1. O_3≡Si• center near the Si(110)/nitrided SiO2 interface, 6.1 Å into the a-SiO2 from interface 1: TASK (remark: one site in one model; the same calculation in HSE06 missed its lab check) thermodynamic transition level ε(+1/0) relative to the Si valence band maximum 0.00 eV